With r2SCAN+rVV10, we obtain for an unsupported (010) nanosheet comprising 6 cationic layers of orthorhombic Pca21-HfO$_2$ (polarization along c, fluorine substituted for oxygen 2:1 on both surfaces, 2 O replaced per surface per 26 Å² cell) (remark: not checked against measurements) an avg. bond length of surface F (CN = 2) of 2.12 angstrom, a mean Bader charge of 2-coordinate fluorine at the surface of -0.74 e, an avg. bond length of surface O (CN = 4) of 2.19 angstrom and a mean Bader charge of 4-coordinate oxygen at the surface of -1.33 e. With r2SCAN+rVV10, we obtain for W(CO)$_6$ on clean Ir(111) (non-dissociative adsorption, θ = 0.98 nm⁻²) (remark: at best metastable, as a reacted form is lower in r2SCAN+rVV10) a shortest O_ads–Ir_surf bond distance of 2.22 angstrom, a shortest C_ads–Ir_surf bond distance of 1.94 angstrom, a maximum change in W–C bond length upon adsorption of 0.127 angstrom and a maximum change in C–O bond length upon adsorption of 0.082 angstrom. With r2SCAN-D4//ωB97X-D3(BJ), we obtain for the gas-phase dissociative ionization e⁻ + Ru(MeCp)2 → Ru(MeCp)⁺ + MeCp + 2 e⁻ (remark: not checked against measurements) a thermochemical threshold E$_{th}$(0 K) of 11.34 eV. With r2SCAN+rVV10//rev-vdW-DF2, we obtain for the elementary step SiBr$_2$Cl$_2$* → SiBrCl$_2$* + Br* over the silicon-terminated (021) facet of C49-phase TiSi$_2$ (axis convention a < c < b) (remark: not checked against measurements) a reaction energy at infinite separation of the adsorbed species of -1.46 eV.